compound & system & theory & work function [eV] \\
\hline
L21 NbRu$_2$Al & (110) facet, 8.7 Å thick film & PBEsol & 4.6 \\